According to DFT-HSE06, MgTi2Au3 (No. 123) has a total magnetic moment per atom of 0.35 μB per atom.

At the AM05 level, W3VN4 (No. 156) shows a total magnetic moment per atom of 0.00 μB per atom.

According to DFT-r2SCAN, rhombohedral BiFeO3 (R3c) (-1% uniaxial strain along [0001]) has a total magnetic moment per atom of 0.00 μB per atom. Experimentally, BiFeO3 (perovskite) has a saturation moment per atom of 0.01 μB (in a saturating field, 5 K, weak ferromagnetism of canted antiferromagnet, epitaxial film, SQUID magnetometry).

At the vdW-DF2 level, TaPd2Ni (P4/mmm) (-3.6% biaxial strain in the (001) plane) shows a total magnetic moment per atom of 0.14 μB per atom.

At the r²SCAN+rVV10 level, Ag2MnSnSe4 (No. 121) (lattice parameters set to Ag2CdSnSe4 values) shows a total magnetic moment per atom of 0.62 μB per atom.

At the DFT-PBEsol level, Fe3Ga (No. 71) (under uniaxial strain of -1% in the [010] direction) shows a total magnetic moment per atom of 1.63 μB per atom.

At the r²SCAN+SOC level, Cs2RuBr2Cl4 (No. 139) shows a total magnetic moment per atom of 0.22 μB per atom.

According to DFT-PBEsol, Ba10LaEu (I4/mmm) has a total magnetic moment per atom of 0.60 μB per atom.

According to DFT-PBEsol, NbRhBi (No. 216) has a total magnetic moment per atom of 0.28 μB per atom.

At the GAM level, Hf8CoRhZn2 (No. 139) shows a total magnetic moment per atom of 0.06 μB per atom.

According to DFT-PBEsol, FeMnPt3Ni4 (No. 44) has a total magnetic moment per atom of 0.96 μB per atom.

According to DFT-r2SCAN, K2MnCl5Br (No. 107) has a total magnetic moment per atom of 0.33 μB per atom.